Formula, Space group, Theory, Remark, Conduction-band effective mass [mₑ]
MgBeZn2S4, P3m1, GGA-PBEsol, -, 0.23
La2Ti2GeO9, C2/m, GGA-PBEsol, doubtful, 2.23